Q: What does hybrid DFT (HSE06) give for AlGa2Fe6 (space group #12)?
A: The theoretical band gap is 0.00 eV.